Calculated properties

optB88-vdW//rev-vdW-DF2 run on CH3CH(CH2)CH3 adsorbed on Al/Ir-terminated IrAl(110), surface cell area 1.02 nm² (remark: not checked against measurements; at best metastable in rev-vdW-DF2; a forced packing, past saturation) finished: integral formation energy per adsorbate at 7.8 nm⁻², CH4(g)/H2(g) references = 4.76 eV
r2SCAN on r2SCAN+rVV10 geometries run on freestanding (111)-oriented nonpolar Pbcn ZrO2 thin film with a thickness of 5 cation layers, indexed in a 5.0 × 5.6 × 5.2 Å basis, double-sided HF adsorption, 1 per side per 48 Å² cell (remark: not checked against measurements; the Pbcn crystal isn't quite a minimum; it may have no barrier to the lower form; sensitive to the arrangement of H; only metastable) finished: size of the vacuum-level shift from one face to the other = 0.00 eV
r2SCAN + Landauer transport run on C at the Σ3(112)[1-10] symmetric tilt GB in fcc Cu, interstitial solute, 6.39×10¹⁴ atoms/cm² (remark: this method missed its lab check on pure metals' clean boundaries; the solute changed the boundary's structure; may not be converged) finished: ΔγGB (specific resistance change from the clean GB) = 0.474 fΩ m², area-specific resistance = 0.579 fΩ m², average probability of electron reflection = 39.5 %, area-normalised Landauer conductance, G/A = 0.6820 ×10¹⁵ S/m²
r2SCAN ΔSCF on r2SCAN+rVV10 geometries run on pristine RuAl (110) facet, Ti atom (bonded to 4 N, and to Al of the surface) of intact adsorbed Ti(NMe2)4, θ = 1.00 nm⁻² (remark: not checked against measurements; less sure for a transition metal in a compound) finished: core-level Ti 2p3/2 binding-energy shift (relative to Ti bonded to 4 N in gaseous Ti(NMe2)4, after adding the adsorbate-free surface's work function) = -0.70 eV, initial-state part of the Ti 2p3/2 shift (relative to Ti bonded to 4 N in gaseous Ti(NMe2)4, after adding the adsorbate-free surface's work function) = 1.96 eV, final-state (screening) part of the Ti 2p3/2 shift (relative to Ti bonded to 4 N in gaseous Ti(NMe2)4, after adding the adsorbate-free surface's work function) = -2.66 eV
scalar-relativistic CCSD(T) run on an isolated pair of neutral Co and La atoms, lowest electronic state found, relative to the separate atoms (remark: not checked against measurements; less sure, as one determinant describes the pair poorly) finished: E_int at R = 1.3 Å = 27.01 eV, E_int at R = 1.4 Å = 14.61 eV, E_int at R = 1.5 Å = 6.945 eV, E_int at R = 1.6 Å = 2.328 eV, E_int at R = 1.8 Å = -1.757 eV, E_int at R = 2 Å = -2.535 eV
ωB97X-D3(BJ) run on gaseous Ta(O)H2⁻, singlet, anion of: dihydridooxotantalum (remark: a ground state's spin is unsure) finished: ω_harm (mode 1 of 6, numbered by increasing wavenumber) = 218 1/cm, ω_harm (mode 2 of 6, numbered by increasing wavenumber) = 500 1/cm, ω_harm (mode 3 of 6, numbered by increasing wavenumber) = 585 1/cm, ω_harm (mode 4 of 6, numbered by increasing wavenumber) = 970 1/cm, ω_harm (mode 5 of 6, numbered by increasing wavenumber) = 1540 1/cm, ω_harm (mode 6 of 6, numbered by increasing wavenumber) = 1602 1/cm
binary-encounter-Bethe (BEB) theory on Hartree-Fock orbitals with an ωB97M-V threshold run on gaseous ScCp2, name: bis(cyclopentadienyl)scandium (remark: not checked against measurements; Hartree-Fock's electronic state may differ from DFT's) finished: Maxwell-averaged electron ionisation rate coefficient ⟨σv⟩ at Te = 2 eV = 2.2e-15 m³/s, Maxwell-averaged electron ionisation rate coefficient ⟨σv⟩ at Te = 3 eV = 1.1e-14 m³/s, Maxwell-averaged electron ionisation rate coefficient ⟨σv⟩ at Te = 5 eV = 4.9e-14 m³/s, Maxwell-averaged electron ionisation rate coefficient ⟨σv⟩ at Te = 10 eV = 2e-13 m³/s
r2SCAN with HSE06 band edges run on zircon-type hafnium silicate, Ti_{Si} defect (remark: a further charge may be stable; this method missed its lab check) finished: maximum stable charge state, q_max = 0.00 e
HSE run on silicon-I, Cl_{i}-V_{Si} complex, lowest-energy configuration for each charge state (remark: the spin is unsure) finished: algebraically smallest eigenvalue of Pij, the elastic dipole tensor, in the 0 charge state (positive if the crystal expands) = 5.8 eV, middle principal value of the elastic dipole tensor Pij at q = 0 (positive = expands the crystal) = 6.4 eV, largest principal value of the elastic dipole tensor in charge state 0 (positive for lattice expansion) = 10.3 eV
ωB97M-V//ωB97X-D3(BJ) run on dipolar dissociation (DD) of an isolated HfCl3(NiPr2) molecule by electron impact to give HfCl3⁻ and isomerized NiPr2⁺ (remark: not checked against measurements) finished: thermodynamic threshold energy at 0 K = 8.09 eV
LAK on r2SCAN geometries run on a-InGaZnO4 (cooling rate 3 K/ps), O atom (bonded to 2 In and 1 Ga; 2.66 Å from the defect) at an O vacancy holding one H (charge -1; as H on metal; the missing O was bonded to 1 In and 2 Ga; nearest metals Ga at 1.6 Å, In at 1.6 Å, Ga at 2.2 Å, In at 3.1 Å and Ga at 3.6 Å) (remark: such values missed their lab check; a learned potential made the glass; metals trap two of the electrons, and in HSE06 such forms are almost never as stable as charge +1) finished: nuclear quadrupole coupling constant C_Q of ¹⁷O = 3.58 MHz
HSE06 on r2SCAN geometries run on amorphous Ga2O3, nearest metal to an H on metal at an O vacancy holding two H (charge +2) (remark: such values missed their lab check; a learned potential made the glass) finished: mean absolute ⁷¹Ga NQCC (C_Q) across 4 sites where that atom is Ga = 17.6 MHz, lowest gallium-71 quadrupolar coupling magnitude C_Q across 4 sites where the atom is gallium = 11.7 MHz, largest magnitude of the ⁷¹Ga quadrupole coupling constant C_Q over 4 sites where the metal is Ga = 29.0 MHz, site-to-site variation (1σ) in the magnitude of the ⁷¹Ga nuclear quadrupole coupling constant C_Q among 4 gallium sites = 7.7 MHz
PBE0-D3(BJ)//ωB97X-D3(BJ) run on dissociative electron capture by gaseous SiHClI to give SiHCl + I⁻ (remark: not checked against measurements) finished: thermodynamic threshold energy at 0 K = -0.82 eV
HSE06 on r2SCAN geometries run on a-In–Ga–Zn–O with cation ratio In:Ga:Zn = 2:3:1, H atom (neighbours Ga at 1.61 Å (which has 3 O), In at 2.09 Å (5 O); nearest O at 2.68 and 2.69 Å) at an O vacancy holding one H (charge +1; as H on metal; the missing O was bonded to 1 In and 2 Ga; nearest metals Ga at 1.7 Å, In at 2.0 Å, Ga at 2.8 Å, Ga at 2.9 Å and Ga at 3.3 Å) (remark: such values missed their lab check, which had only other elements; a learned potential made the glass) finished: ²H quadrupole coupling constant C_Q = 0.074 MHz, quadrupolar asymmetry = 0.22
ωB97X-D3(BJ) run on product adduct of MoHF5 and SiF(NH2)3 resulting from the gas-phase reaction between MoF6 and SiH(NH2)3, singlet; second reactant: a molecular model of a hydride on nitride; surface modeled: silicon nitride finished: separation of the silicon and fluorine atoms between which the reaction forms a bond = 1.60 angstrom, silicon-fluorine bond order from Mayer analysis for the bond that the reaction forms = 1.14
r2SCAN with HSE06 band edges run on wurtzite AlN, bismuth on the aluminum site, growth conditions chosen to minimise the dopant's formation energy, chemical potentials of 0 eV (Bi) and -2.23 eV (Al) referenced to the elements (remark: an unsure finite-size correction; not checked against measurements) finished: formation energy at the VBM for charge state +2 = 1.03 eV, formation energy at the VBM for charge state -4 = 27.30 eV
HSE06 on r2SCAN geometries run on a-In–Ga–Zn–O with cation ratio In:Ga:Zn = 3:1:2, Zn atom (neighbours O at 1.94, 2.01, 2.02 and 2.15 Å; nearest metal In at 3.02 Å; 2.1 Å from the defect) at an O vacancy (charge +1; the missing O was bonded to 1 In, 2 Ga and 1 Zn; nearest metals In at 1.8 Å, Ga at 2.1 Å, Zn at 2.1 Å, Ga at 2.2 Å and In at 3.8 Å) (remark: a learned potential made the glass; it may ionize in a larger cell; this form is never the stable one in HSE06) finished: s contribution to the local spin moment in the PAW sphere = 0.004 electrons, p component of the local spin magnetization in the PAW sphere = 0.002 electrons, net spin of d character in the atom's projector augmented-wave sphere = 0.003 electrons
r2SCAN-D4//ωB97X-D3(BJ) run on gas-phase dissociative ionization e⁻ + SiH3(OEt) → SiH2(OEt) + H⁺ + 2 e⁻ (remark: not checked against measurements) finished: thermodynamic threshold energy at 0 K = 17.33 eV
r2SCAN + T-matrix and Boltzmann transport run on diamond (carbon), O_{C} defect, q = +1, S = 1/2, n_def = 1 × 10²⁰ cm⁻³, no scattering by free electrons or holes (remark: this method missed its lab check on dopants that give free carriers; leaves out scattering by the defect's spin or reorientation) finished: lattice thermal conductivity κL at 300 K in the mass-only approximation for defect scattering = 1990 W m-1 K-1, lattice thermal conductivity at 300 K with defect scattering from force-constant changes only = 912 W m-1 K-1
PBEsol on rescaled r2SCAN geometries run on rhodium aluminide [#221], freestanding 0.49-nm-diameter nanowire oriented along the [110] direction, 6-atom Al3Rh3 repeat unit finished: Fermi-level density of states D(EF) after broadening (EF lying in the energy gap) = 0.0512 states/(eV atom)
B2GP-PLYP-D3(BJ)//ωB97X-D3(BJ) run on gaseous Co(SiCl3)(CO), name: carbonyl(trichlorosilyl)cobalt (remark: not checked against measurements; an electronic state is unsure) finished: EA_v = 1.15 eV
PBE0-D3(BJ)//ωB97X-D3(BJ) run on the gas-phase dissociation AlMe(OMe)2 → AlMe(OMe) + OCH3 (remark: not checked against measurements) finished: dissociation energy at 0 K = 4.62 eV
r2SCAN on r2SCAN+rVV10 geometries run on adsorbate-free Ru (0001) facet, N atom (in C2H6N; bonded to 2 C, and to 2 Ru of the surface) of the adsorbed product of the step SiMe3(NMe2) → SiMe3* + NMe2*, θ = 0.99 nm⁻² (remark: the product may have lower forms) finished: initial-state Bader charge of N (no core hole) = -1.08 e, Bader charge of N with the core hole (hole charge included) = -1.13 e, ΔN_Bader of the adsorbate (core-hole state minus ground state, overestimates charge transfer) = 0.71
PBEsol on rescaled r2SCAN geometries run on TaN [P-6m2], free-standing 0.99 nm diameter [10-10] nanowire, 36 atoms per repeat, as Ta18N18, 300 K, current along the wire (remark: not checked against measurements; very sensitive to the Fermi level) finished: ballistic conductance Gb with EF shifted by -0.2 eV = 2.55 G₀, ballistic conductance Gb with EF shifted by -0.1 eV = 3.00 G₀, ballistic conductance Gb with EF shifted by +0.1 eV = 2.76 G₀, ballistic conductance Gb with EF shifted by +0.2 eV = 2.64 G₀